Simulation summary

Our DFT code (PBE-D3) run on CH3Si[N(CH3)2]3 at T = 260 °C finished: oxide-surface transition-state energy = 0.34 eV, surface reaction energy on oxide = -0.74 eV, log₁₀(selectivity for oxide) = 7.53
Our DFT code (PBE-D3) run on SiH(tBu)(iPr)(NMe2), 200 °C finished: oxide-surface transition-state energy = 0.17 eV, surface reaction energy on oxide = -0.68 eV
PySCF (B3LYP, small basis) run on B(C(F)F)Cl2 molecule at a temperature of 100 °C finished: oxide-surface transition-state energy = 0.23 eV, surface reaction energy on oxide = -0.53 eV, log₁₀(selectivity for oxide) = -3.22
Our DFT code (PBE-D3) run on GeEt3(NMe2), 250 °C finished: oxide-surface transition-state energy = 0.06 eV, surface reaction energy on oxide = -0.62 eV, log₁₀(selectivity for oxide) = 7.64, log10 of the coated area fraction on the slower surface = -7.16
B3LYP-D3(BJ) run on germyldimethylamine at a process temperature of 120 °C finished: oxide-surface transition-state energy = 0.05 eV, surface reaction energy on oxide = -0.42 eV
Our DFT code (PBE-D3) run on dimethylgermanium dimethoxide (450 °C) finished: oxide-surface transition-state energy = 0.25 eV, surface reaction energy on oxide = -0.20 eV, log₁₀(selectivity for oxide) = 0.99, log10 of the precursor exposure needed to coat the hole, in Pa·s = 4.91, log10 of the coated area fraction on the slower surface = -0.57
Our DFT code (PBE-D3) run on SiMe2Cl2, 100 °C finished: oxide-surface transition-state energy = 0.55 eV, surface reaction energy on oxide = -0.26 eV, log10 of the coated area fraction on the slower surface = -5.46
B3LYP-D3(BJ) run on compound SiH2(N1CCCCC1)2 at 100 degrees C finished: oxide-surface transition-state energy = 0.11 eV, surface reaction energy on oxide = -0.75 eV
B3LYP-D3(BJ) run on SiMe(tBu)2(OMe), 350 °C finished: oxide-surface transition-state energy = 1.13 eV, surface reaction energy on oxide = -0.45 eV
B3LYP-D3(BJ) run on CH3SiH[N(CH3)2]2 at a temperature of 100 °C finished: oxide-surface transition-state energy = 0.15 eV, surface reaction energy on oxide = -0.80 eV
Our DFT code (PBE-D3) run on BCl3, 100 °C finished: oxide-surface transition-state energy = 0.21 eV, surface reaction energy on oxide = -0.57 eV, log₁₀(selectivity for oxide) = -4.45
B3LYP-D3(BJ) run on aminogermane [(CH3)2N]2GeH2 at a temperature of 120 °C finished: oxide-surface transition-state energy = -0.05 eV, surface reaction energy on oxide = -0.55 eV